First-principles data

formula & space group & system & functional & E_sol(Sr_Nb) [eV] & heat of solution of strontium on the niobium sublattice at the solubility limit [eV] & ΔV per Sr-for-Nb substitution [Å^3] \\
\hline
Nb3C & #59 & isolated Sr solute atom & r2SCAN & 3.78 & 3.78 & 10.4 \\